## tetragonal AgZn2InTe4 (#121)
r2SCAN+rVV10 results
energy above the ground-state hull: 10 meV per atom
cohesive energy: 2.82 eV/atom
density ρ: 5.85 g/cc
SOC-corrected formation energy: -0.412 eV/atom